Relaxed structures from a DFT study of interstitial O near the interface of amorphous Al2O3 on amorphous InGaZnO4

They can include metastable forms and reference structures, such as a clean host or a free molecule. Learned potentials proposed many of the starting structures, and made any amorphous part.

A periodic cell (Al52Ga20In20O159Zn20, charge -1, net moment 1 μB), relaxed in r2SCAN:
271
Lattice="11 0 0 0 11 0 0 0 25.6374" pbc="T T T"
O 5.312 6.959 0.09
O 0.198 9.908 0.24
Ga 8.252 3.733 0.256
In 2.509 3.907 0.477
Zn 3.524 0.53 0.645
Zn 6.926 0.336 0.654
Ga 5.573 5.263 0.976
O 8.91 5.305 1.011
O 5.834 3.257 1.133
In 10.893 6.123 1.129
In 3.443 7.438 1.078
O 1.323 7.714 1.133
In 9.232 8.984 1.116
O 3.74 5.303 1.435
O 7.206 8.187 1.466
O 3.076 2.193 1.626
O 9.031 2.649 1.58
Zn 10.932 2.889 1.639
O 3.281 9.822 1.571
O 0.379 0.972 1.735
Zn 1.401 9.663 1.803
O 0.854 4.479 2.191
O 5.795 0.307 2.307
Ga 5.748 2.137 2.531
O 8.758 10.591 2.479
O 9.733 7.441 2.566
O 6.347 5.627 2.731
Zn 8.404 5.842 2.854
O 4.315 7.726 3.002
Ga 10.338 0.29 3.071
Ga 2.823 2.041 3.422
In 4.243 9.906 3.431
Zn 8.819 2.891 3.479
O 0.388 9.735 3.499
O 1.161 6.748 3.747
O 7.116 2.108 3.782
O 4.573 2.713 3.861
Zn 4.984 4.741 3.889
Ga 1.351 4.899 3.954
Ga 10.803 7.959 3.972
In 6.092 7.419 4.136
In 7.348 10.941 4.109
O 2.901 0.388 4.16
O 9.29 4.582 4.196
O 1.62 3.026 4.349
Zn 2.985 7.113 4.311
O 10.08 1.482 4.46
O 5.956 9.46 4.502
O 3.218 5.177 4.566
O 7.913 6.946 4.968
Zn 1.601 10.2 5.018
O 2.977 8.863 5.096
Ga 5.722 2.465 5.455
O 6.162 4.279 5.455
O 8.733 10.078 5.468
Zn 0.119 2.97 5.645
O 10.653 8.143 5.769
O 6.639 0.969 5.946
O 0.834 4.92 5.886
In 8.245 5.037 5.907
O 5.069 6.872 6.011
In 9.759 0.558 6.448
In 2.79 4.061 6.369
O 4.162 2.357 6.571
In 8.651 8.255 6.561
Zn 0.283 6.551 6.725
O 0.819 10.766 6.71
In 3.939 8.346 6.884
O 9.739 2.63 7.017
Zn 2.744 0.963 7.077
O 1.5 2.539 7.164
Zn 5.629 5.443 7.296
O 4.153 10.447 7.282
O 9.38 6.322 7.357
O 1.75 7.706 7.584
In 6.361 10.853 7.642
O 7.405 4.442 7.736
O 7.028 8.835 7.783
Ga 0.817 9.311 7.873
O 4.008 4.545 8.002
O 8.442 0.428 8.123
In 8.08 2.57 8.467
Ga 4.421 2.744 8.532
O 6.079 1.896 8.646
O 10.123 9.068 8.62
In 0.244 3.057 8.793
Zn 8.497 5.532 8.985
O 4.197 8.357 9
O 3.325 1.202 9.112
O 5.934 6.141 9.214
Ga 3.873 10.256 9.184
O 1.958 9.796 9.325
Zn 2.276 7.623 9.533
O 10.953 1.142 9.576
O 9.411 3.819 9.607
In 6.302 8.173 9.647
O 5.689 10.411 9.788
O 1.716 3.914 9.97
In 9.368 10.918 9.955
Zn 1.653 0.531 10.143
Ga 9.994 7.907 10.122
O 8.324 7.075 10.208
Ga 4.712 5.311 10.303
O 0.506 6.941 10.349
O 4.551 3.446 10.352
Zn 6.116 1.271 10.549
O 8.071 1.484 10.574
O 3.222 6.443 10.73
Ga 2.896 3.019 11.164
O 9.777 9.375 11.293
In 1.251 5.361 11.562
O 2.193 1.425 11.723
In 9.187 2.835 11.687
O 3.382 9.378 11.839
O 5.902 8.508 11.933
O 5.458 5.944 11.978
Zn 7.539 6.277 11.954
Ga 4.235 7.53 11.963
O 10.963 3.704 12.139
O 5.232 1.242 12.233
O 8.149 4.534 12.381
Zn 5.001 10.347 12.391
O 2.867 4.268 12.49
O 10.158 1.135 12.808
Ga 0.986 1.296 13.105
Ga 9.81 8.929 13.092
O 8.304 7.754 13.184
Ga 2.296 9.13 13.342
Zn 4.355 4.937 13.433
O 0.564 8.268 13.41
O 3.293 7.342 13.502
O 0.607 5.598 13.629
Ga 5.931 2.062 13.691
O 7.791 2.201 13.779
Ga 6.698 8.443 13.757
Al 0.018 3.989 13.891
O 5.882 3.869 13.986
Al 7.772 4.073 14.045
O 6.255 10.201 14.043
O 1.543 10.767 13.952
O 1.046 2.638 14.34
Al 0.662 6.967 14.645
O 9.502 9.927 14.578
In 9.306 1.062 14.799
O 9.493 3.854 14.816
O 7.479 5.587 15.019
O 3.126 9.229 15.098
O 5.751 7.616 15.205
Al 3.668 7.511 15.337
O 5.318 1.461 15.374
O 4.154 5.705 15.365
O 10.21 7.222 15.59
O 1.995 6.771 15.727
Al 1.976 10.432 15.712
Al 6.184 10.933 15.655
Al 5.853 5.68 15.836
O 3.085 3.43 15.887
Al 9.842 8.964 16.046
Al 1.415 2.55 16.116
Al 8.646 6.483 16.058
O 7.829 0.281 16.21
Al 2.499 5.085 16.167
O 2.253 1.023 16.314
O 8.198 8.245 16.346
O 10.552 1.883 16.412
O 0.715 4.285 16.381
O 0.471 9.644 16.39
Al 4.593 2.744 16.453
Al 9.856 3.58 16.666
O 5.764 4.082 16.777
O 5.528 9.755 16.765
Al 6.517 8.232 16.926
O 8.089 2.763 17.181
O 8.918 5.119 17.175
O 3.993 7.677 17.321
O 6.664 6.399 17.353
Al 7.307 4.26 17.619
O 2.715 10.148 17.647
Al 7.891 1.123 17.772
O 2.609 5.265 17.936
Al 4.209 9.34 17.864
O 4.28 1.903 17.957
O 1.532 2.554 18.114
Al 0.992 9.55 18.114
Al 2.615 1.039 18.183
O 10.269 3.475 18.519
Al 1.128 4.332 18.516
Al 2.846 6.912 18.472
O 6.48 0.529 18.646
O 1.416 7.92 18.604
O 10.204 9.062 18.584
O 9.326 0.776 18.734
Al 10.879 1.784 18.694
O 6.767 8.514 18.695
O 0.871 0.195 18.832
O 0.076 5.738 18.841
Al 7.195 6.812 19.13
Al 9.441 5.02 19.233
O 7.495 4.663 19.321
O 8.926 6.813 19.341
Al 10.698 7.408 19.284
Al 5.092 1.452 19.501
O 4.559 9.453 19.589
Al 9.452 10.27 19.656
Al 6.339 9.927 19.814
O 3.311 0.842 19.937
O 3.512 6.763 20.114
O 1.804 4.265 20.32
O 5.999 6.329 20.334
O 5.966 2.782 20.437
O 0.401 1.891 20.481
O 7.969 10.155 20.515
Al 0.96 0.179 20.721
Al 6.178 4.575 20.754
O 1.993 9.709 20.8
O 5.597 0.345 20.914
O 9.764 4.705 20.966
O 0.105 7.438 21.012
Al 3.716 10.33 20.981
Al 2.903 5.432 21.076
O 10.411 10.373 21.084
Al 4.952 7.494 21.221
Al 1.258 3.014 21.452
O 6.213 8.765 21.498
O 4.34 4.518 21.608
Al 6.577 1.654 21.796
Al 0.046 5.778 21.848
Al 1.653 8.168 21.791
O 3.589 8.456 22.077
O 8.231 2.354 22.218
O 1.835 6.288 22.2
Al 7.59 9.631 22.159
O 7.16 4.868 22.295
Al 8.832 4.208 22.398
O 0.998 0.413 22.532
O 2.635 2.442 22.491
O 0.448 3.999 22.647
O 3.875 10.964 22.783
Al 4.099 3.327 22.875
Al 10.584 10.225 22.866
O 7.016 0.135 23.041
O 5.089 6.685 22.973
O 9.052 9.063 22.984
O 5.576 2.39 23.104
O 9.746 5.945 23.107
Al 2.449 0.84 23.302
O 0.724 8.841 23.279
Al 6.499 5.854 23.643
Al 4.144 8.013 23.716
Al 8.645 1.682 23.82
Al 9.212 7.461 23.787
Al 5.355 10.86 23.769
O 9.979 0.549 24.152
O 9.29 3.531 24.174
O 7.511 7.203 24.237
Al 0.064 3.927 24.325
O 5.346 9.181 24.375
O 4.018 3.544 24.642
O 2.755 8.005 24.759
O 2.102 0.538 24.964
Al 5.687 2.708 24.965
O 6.573 4.609 24.976
Al 0.966 8.401 25.016
O 7.471 2.009 25.142
O 5.163 0.884 25.226
O 0.965 5.143 25.208
O 10.204 7.654 25.249
O 0.558 2.58 25.353
Al 6.558 8.242 25.408
Al 0.388 0.729 25.492
O 7.659 9.741 25.54

A periodic cell (Al52Ga20In20O159Zn20), relaxed in r2SCAN:
271
Lattice="11 0 0 0 11 0 0 0 25.6374" pbc="T T T"
O 0.307 9.923 0.24
Ga 8.28 3.773 0.284
O 5.488 6.977 0.444
In 2.531 3.892 0.49
Zn 6.971 0.433 0.69
Zn 3.574 0.523 0.667
Ga 5.604 5.208 1.09
O 8.943 5.336 1.074
In 3.498 7.42 1.095
O 1.358 7.718 1.14
O 7.288 8.795 1.075
In 9.482 9.061 1.132
O 5.839 3.219 1.167
In 10.931 6.125 1.177
O 3.752 5.285 1.441
O 3.098 2.174 1.641
O 9.035 2.663 1.592
Zn 10.937 2.889 1.645
O 3.362 9.787 1.562
O 0.406 0.981 1.741
Zn 1.494 9.656 1.841
O 0.877 4.457 2.202
O 5.848 0.298 2.312
O 8.835 10.602 2.464
Ga 5.784 2.121 2.586
O 9.693 7.487 2.58
O 6.378 5.558 2.844
Zn 8.432 5.801 2.946
Ga 10.401 0.301 3.11
O 4.322 7.68 3.063
Ga 2.842 2.011 3.434
In 4.294 9.857 3.447
Zn 8.845 2.871 3.507
O 0.423 9.715 3.497
O 1.119 6.713 3.722
O 7.16 2.074 3.82
O 4.59 2.673 3.902
Zn 4.992 4.69 3.986
Ga 1.355 4.863 3.975
Ga 10.79 7.954 3.997
O 2.916 0.331 4.112
In 7.398 10.91 4.125
O 9.331 4.547 4.252
Zn 2.935 7.097 4.308
In 6.049 7.324 4.293
O 1.639 2.991 4.366
O 6.036 9.39 4.444
O 10.106 1.469 4.494
O 3.215 5.166 4.592
O 7.929 6.891 5.019
Zn 1.638 10.179 5.041
O 2.995 8.827 5.125
Ga 5.71 2.407 5.518
O 6.175 4.214 5.532
O 8.781 10.057 5.486
Zn 0.119 2.948 5.665
O 10.672 8.113 5.791
O 6.591 0.878 5.941
O 0.841 4.893 5.895
In 8.277 4.981 5.971
O 5.054 6.818 6.115
In 2.786 4.03 6.394
In 9.773 0.54 6.507
O 4.135 2.312 6.596
In 8.678 8.234 6.609
O 0.838 10.737 6.722
Zn 0.292 6.515 6.755
In 3.889 8.29 6.949
O 9.711 2.626 7.03
Zn 2.725 0.92 7.125
O 1.483 2.514 7.183
O 4.138 10.392 7.322
Zn 5.643 5.386 7.372
O 9.406 6.287 7.395
O 1.752 7.667 7.61
In 6.348 10.815 7.675
O 7.42 4.428 7.801
O 7.027 8.8 7.793
Ga 0.809 9.276 7.885
O 3.994 4.502 8.033
O 8.428 0.404 8.157
In 8.077 2.55 8.519
O 6.067 1.873 8.646
Ga 4.402 2.707 8.562
O 10.109 9.026 8.601
In 0.238 3.041 8.808
Zn 8.529 5.509 9.035
O 3.319 1.162 9.128
O 4.191 8.317 9.059
Ga 3.867 10.211 9.233
O 5.92 6.106 9.261
O 1.942 9.752 9.341
O 10.942 1.095 9.513
O 9.434 3.804 9.65
Zn 2.246 7.589 9.58
In 6.305 8.14 9.661
O 5.693 10.385 9.813
O 1.692 3.888 10.007
In 9.345 10.934 10.016
Zn 1.633 0.502 10.119
Ga 9.983 7.893 10.123
O 8.312 7.065 10.225
Ga 4.689 5.279 10.334
O 4.535 3.413 10.384
O 0.48 6.908 10.367
Zn 6.099 1.263 10.557
O 8.051 1.515 10.588
O 3.197 6.399 10.762
Ga 2.878 2.996 11.194
O 9.761 9.36 11.292
In 1.202 5.316 11.598
O 2.172 1.389 11.697
In 9.186 2.847 11.731
O 3.388 9.362 11.809
O 5.437 5.923 12.009
Zn 7.527 6.28 11.972
Ga 4.226 7.505 11.964
O 5.9 8.479 11.954
O 5.209 1.218 12.236
O 10.961 3.664 12.258
O 8.12 4.536 12.391
Zn 5.006 10.322 12.385
O 2.839 4.227 12.534
O 10.113 1.051 12.742
Ga 0.932 1.26 13.037
Ga 9.803 8.939 13.097
O 8.307 7.751 13.208
Ga 2.296 9.12 13.312
Zn 4.353 4.894 13.428
O 0.552 8.276 13.403
O 3.266 7.36 13.499
O 0.589 5.61 13.636
Ga 5.926 2.034 13.682
O 7.783 2.179 13.749
Ga 6.696 8.437 13.764
O 1.534 10.749 13.905
O 5.874 3.838 14.011
Al 7.751 4.059 14.049
Al 0.066 3.99 14.05
O 6.253 10.192 14.057
O 0.991 2.506 14.338
Al 0.656 6.985 14.638
O 9.496 9.937 14.589
In 9.31 1.069 14.777
O 9.441 3.796 14.833
O 7.473 5.584 15.025
O 3.128 9.24 15.097
O 5.744 7.612 15.216
O 4.135 5.702 15.338
Al 3.656 7.515 15.319
O 5.32 1.452 15.373
O 10.215 7.24 15.602
Al 1.957 10.442 15.646
O 1.984 6.783 15.734
Al 6.186 10.93 15.664
O 3.079 3.408 15.834
Al 5.836 5.694 15.82
Al 8.65 6.494 16.041
Al 1.416 2.523 16.084
O 0.673 4.269 16.089
Al 2.461 5.058 16.085
Al 9.841 8.979 16.058
O 7.829 0.308 16.213
O 2.256 1 16.313
Al 4.601 2.762 16.415
O 8.196 8.25 16.351
O 0.478 9.669 16.372
O 10.539 1.872 16.471
Al 9.827 3.576 16.659
O 5.752 4.104 16.771
O 5.534 9.752 16.791
Al 6.523 8.226 16.928
O 8.078 2.802 17.229
O 8.931 5.144 17.182
O 3.969 7.666 17.294
O 6.657 6.398 17.358
Al 7.289 4.316 17.617
O 2.739 10.164 17.706
Al 7.898 1.147 17.77
O 4.298 1.938 17.933
O 2.531 5.222 17.859
Al 4.201 9.311 17.857
O 1.543 2.587 18.064
Al 0.994 9.589 18.087
Al 2.638 1.055 18.152
Al 2.747 6.885 18.345
O 10.316 3.516 18.496
O 6.485 0.529 18.643
Al 10.884 1.794 18.636
Al 1.153 4.315 18.628
O 1.38 7.951 18.562
O 10.193 9.101 18.562
O 6.758 8.511 18.708
O 0.872 0.216 18.829
O 9.321 0.814 18.756
O 0.115 5.755 18.873
Al 7.207 6.795 19.138
Al 9.46 5.051 19.211
O 7.477 4.738 19.325
O 8.944 6.838 19.329
Al 10.698 7.443 19.27
Al 5.119 1.508 19.474
O 4.562 9.339 19.641
Al 9.475 10.303 19.658
Al 6.382 9.969 19.792
O 3.342 0.881 19.897
O 3.458 6.759 19.967
O 1.862 4.26 20.341
O 5.95 6.389 20.33
O 6.001 2.798 20.442
O 0.439 1.925 20.451
O 7.991 10.176 20.518
Al 0.97 0.211 20.719
Al 6.155 4.623 20.769
Al 4.854 7.754 20.784
O 2.051 9.765 20.838
O 5.574 0.35 20.883
O 9.782 4.72 20.945
O 0.112 7.482 21
Al 3.754 10.45 20.96
Al 2.946 5.479 21.056
O 10.438 10.384 21.09
Al 1.294 3.013 21.471
O 6.206 8.774 21.48
O 4.37 4.551 21.592
Al 6.593 1.659 21.814
Al 0.062 5.799 21.821
Al 1.665 8.185 21.77
O 3.608 8.311 22.017
Al 7.591 9.62 22.145
O 8.267 2.342 22.238
O 1.837 6.296 22.163
O 7.195 4.862 22.28
Al 8.867 4.198 22.376
O 1.006 0.468 22.538
O 2.687 2.459 22.492
O 0.454 3.997 22.642
O 3.88 10.935 22.775
Al 4.133 3.38 22.895
Al 10.609 10.245 22.874
O 6.982 0.103 23.02
O 9.058 9.078 22.997
O 5.607 2.426 23.108
O 9.791 5.959 23.101
Al 2.478 0.86 23.304
O 0.761 8.861 23.279
O 5.037 6.464 23.398
Al 4.137 7.905 23.639
Al 6.559 5.758 23.682
Al 9.259 7.47 23.784
Al 5.356 10.811 23.769
Al 8.72 1.738 23.855
O 10.007 0.547 24.189
O 9.32 3.554 24.189
O 7.563 7.156 24.226
Al 0.096 3.96 24.329
O 5.351 9.111 24.32
O 4.047 3.519 24.668
O 2.807 7.992 24.763
O 2.156 0.565 24.969
Al 5.712 2.691 24.978
O 6.657 4.565 25.044
Al 1.038 8.391 25.01
O 7.507 1.994 25.148
O 5.199 0.85 25.215
O 0.987 5.166 25.226
O 10.242 7.685 25.253
Al 6.498 8.13 25.264
O 0.586 2.6 25.354
Al 0.451 0.755 25.505
O 7.731 9.775 25.585

A periodic cell (Al52Ga20In20O159Zn20), relaxed in r2SCAN:
271
Lattice="11 0 0 0 11 0 0 0 25.6374" pbc="T T T"
O 7.549 9.462 0.212
O 0.278 9.901 0.213
Ga 8.329 3.73 0.315
In 2.566 3.972 0.508
Zn 3.561 0.73 0.606
O 5.754 7.104 0.646
Zn 6.873 0.201 0.722
O 3.905 9.613 0.907
In 3.623 7.452 1.039
In 9.393 9.093 1.024
Ga 5.719 5.251 1.091
O 8.951 5.331 1.089
O 1.429 7.738 1.137
O 5.855 3.218 1.189
In 10.939 6.152 1.174
O 3.861 5.359 1.363
O 9.11 2.674 1.637
O 0.38 0.951 1.734
O 3.033 2.252 1.703
Zn 0.021 2.887 1.659
Zn 1.337 9.57 1.858
O 3.117 10.248 2.018
O 0.915 4.501 2.188
O 5.836 0.3 2.434
O 9.639 7.549 2.517
O 8.773 10.588 2.456
Ga 5.834 2.135 2.612
O 6.383 5.554 2.89
Zn 8.433 5.81 2.951
Ga 10.333 0.315 3.088
O 4.277 7.8 3.091
Ga 2.846 2.028 3.506
Zn 8.886 2.903 3.535
O 0.347 9.734 3.537
O 1.029 6.737 3.711
In 4.272 9.934 3.759
O 7.188 2.13 3.864
O 4.604 2.694 3.908
Zn 4.963 4.705 3.992
Ga 1.312 4.893 3.989
Ga 10.684 7.972 3.993
In 7.385 10.938 4.149
Zn 2.86 7.142 4.24
O 9.364 4.592 4.266
In 6.017 7.322 4.29
O 2.907 0.455 4.449
O 1.593 3.031 4.353
O 10.095 1.469 4.496
O 3.184 5.211 4.573
O 6.062 9.381 4.565
O 7.92 6.917 5.005
Zn 1.523 10.163 5.071
O 2.913 8.831 5.174
Ga 5.731 2.455 5.525
O 6.17 4.265 5.541
O 8.765 10.078 5.496
Zn 0.134 2.951 5.684
O 10.631 8.126 5.789
O 6.548 0.891 5.942
O 0.842 4.931 5.923
In 8.278 5.012 5.974
O 5.033 6.826 6.122
In 2.781 4.098 6.422
In 9.763 0.556 6.515
O 4.155 2.392 6.599
In 8.645 8.253 6.612
Zn 0.268 6.549 6.772
O 0.788 10.751 6.761
Zn 2.785 0.939 6.982
O 9.718 2.643 7.033
In 3.849 8.265 6.977
O 1.507 2.533 7.173
O 4.143 10.383 7.295
Zn 5.647 5.398 7.374
O 9.383 6.314 7.405
O 1.718 7.69 7.639
In 6.343 10.825 7.679
O 7.423 4.433 7.8
O 7.023 8.816 7.818
Ga 0.79 9.308 7.932
O 3.989 4.541 8.073
O 8.417 0.423 8.16
In 8.075 2.562 8.53
O 6.06 1.889 8.648
Ga 4.389 2.718 8.565
O 10.09 9.048 8.639
In 0.241 3.053 8.796
Zn 8.519 5.519 9.042
O 3.311 1.167 9.081
O 4.176 8.334 9.07
Ga 3.857 10.237 9.207
O 5.92 6.123 9.256
O 1.939 9.77 9.365
O 10.923 1.119 9.521
Zn 2.228 7.625 9.617
O 9.436 3.817 9.651
In 6.293 8.154 9.675
O 5.676 10.401 9.814
O 1.686 3.898 10.008
In 9.339 10.937 10.023
Zn 1.637 0.552 10.079
O 8.3 7.067 10.239
Ga 9.965 7.902 10.15
Ga 4.667 5.285 10.3
O 4.525 3.414 10.389
O 0.468 6.925 10.39
Zn 6.09 1.278 10.557
O 8.045 1.522 10.591
O 3.185 6.402 10.76
Ga 2.869 3.011 11.204
O 9.739 9.368 11.315
In 1.192 5.324 11.604
O 2.177 1.393 11.685
In 9.193 2.849 11.726
O 3.39 9.346 11.816
O 5.429 5.917 11.99
Zn 7.515 6.271 11.972
Ga 4.225 7.497 11.964
O 5.902 8.476 11.952
O 5.205 1.215 12.238
O 10.967 3.66 12.261
O 8.123 4.532 12.392
Zn 5.003 10.318 12.377
O 2.826 4.234 12.546
O 10.111 1.047 12.736
Ga 0.933 1.253 13.021
Ga 9.799 8.935 13.114
O 8.308 7.739 13.22
Ga 2.293 9.108 13.308
Zn 4.359 4.892 13.414
O 0.55 8.271 13.412
O 3.264 7.344 13.499
O 0.575 5.609 13.641
Ga 5.927 2.029 13.681
O 7.782 2.172 13.751
Ga 6.698 8.432 13.764
O 1.538 10.743 13.891
O 5.875 3.836 14.009
Al 7.755 4.05 14.049
Al 0.072 3.982 14.055
O 6.255 10.186 14.053
O 0.989 2.49 14.333
Al 0.655 6.981 14.647
O 9.497 9.931 14.608
In 9.314 1.064 14.772
O 9.443 3.782 14.833
O 7.479 5.572 15.029
O 3.13 9.232 15.091
O 5.745 7.6 15.212
O 4.136 5.691 15.334
Al 3.659 7.506 15.314
O 5.323 1.442 15.37
O 10.22 7.238 15.62
Al 1.959 10.438 15.628
O 1.988 6.774 15.738
Al 6.192 10.922 15.659
O 3.083 3.394 15.825
Al 5.837 5.679 15.814
Al 8.655 6.487 16.04
Al 1.42 2.511 16.075
O 0.677 4.258 16.072
Al 2.465 5.044 16.071
Al 9.841 8.975 16.083
O 7.832 0.305 16.213
O 2.264 0.99 16.305
Al 4.605 2.752 16.408
O 8.192 8.239 16.354
O 0.49 9.663 16.363
O 10.543 1.861 16.471
Al 9.829 3.564 16.656
O 5.755 4.092 16.767
O 5.543 9.745 16.787
Al 6.52 8.21 16.926
O 8.083 2.798 17.232
O 8.938 5.137 17.183
O 3.973 7.662 17.283
O 6.656 6.381 17.359
Al 7.291 4.314 17.614
O 2.746 10.161 17.706
Al 7.904 1.143 17.768
O 2.531 5.205 17.845
Al 4.205 9.306 17.844
O 4.307 1.93 17.928
Al 2.647 1.048 18.143
O 1.55 2.573 18.054
Al 1.004 9.582 18.073
Al 2.742 6.871 18.319
O 10.328 3.507 18.489
O 10.188 9.09 18.533
O 6.493 0.524 18.645
Al 10.892 1.782 18.628
Al 1.163 4.299 18.627
O 1.383 7.945 18.557
O 6.753 8.492 18.709
O 0.875 0.2 18.825
O 9.327 0.806 18.751
O 0.129 5.743 18.884
Al 7.214 6.777 19.138
Al 9.468 5.039 19.204
O 7.481 4.73 19.324
O 8.952 6.827 19.324
Al 10.703 7.434 19.263
Al 5.128 1.508 19.471
O 4.564 9.341 19.629
Al 9.485 10.293 19.648
Al 6.392 9.962 19.788
O 3.343 0.888 19.892
O 3.475 6.731 19.927
O 1.886 4.232 20.331
O 5.962 6.377 20.342
O 0.452 1.913 20.441
O 6.004 2.792 20.453
O 8.001 10.172 20.514
Al 0.982 0.197 20.709
Al 4.858 7.755 20.725
Al 6.167 4.613 20.781
O 2.078 9.756 20.849
O 5.571 0.345 20.881
O 9.788 4.696 20.935
Al 3.769 10.468 20.948
Al 2.962 5.464 21.036
O 0.111 7.478 20.994
O 10.454 10.359 21.075
Al 1.309 2.994 21.47
O 6.213 8.766 21.452
O 4.385 4.563 21.624
Al 6.598 1.649 21.828
Al 0.069 5.778 21.797
Al 1.674 8.166 21.761
O 3.627 8.229 21.991
O 1.836 6.272 22.13
Al 7.594 9.608 22.139
O 8.275 2.319 22.255
O 7.214 4.842 22.288
Al 8.891 4.173 22.379
O 1.004 0.471 22.526
O 2.705 2.456 22.498
O 0.454 3.97 22.638
O 3.875 10.925 22.77
Al 4.149 3.379 22.927
Al 10.617 10.238 22.864
O 6.972 0.083 23.018
O 9.067 9.073 22.997
O 5.631 2.431 23.127
O 9.809 5.934 23.084
Al 2.474 0.854 23.298
O 0.775 8.857 23.264
O 5.049 6.389 23.588
Al 4.141 7.84 23.61
Al 6.608 5.727 23.705
Al 9.293 7.451 23.756
Al 5.345 10.785 23.766
Al 8.717 1.718 23.881
O 10.01 0.527 24.187
O 9.33 3.538 24.2
O 7.597 7.142 24.189
O 5.346 9.068 24.241
Al 0.111 3.942 24.331
O 4.058 3.461 24.705
O 2.788 7.854 24.694
O 2.141 0.549 24.961
Al 5.763 2.669 25.008
Al 1.067 8.359 24.986
O 6.704 4.553 25.078
O 5.238 0.834 25.221
O 7.534 1.952 25.2
O 0.992 5.163 25.224
O 10.282 7.649 25.229
Al 6.554 8.182 25.197
O 0.589 2.586 25.356
Al 0.437 0.746 25.503
